DFT results

Fe1 Te4 Zn3 in P-42m, tetragonal / r2SCAN / magnetic moment 0.00 μB/atom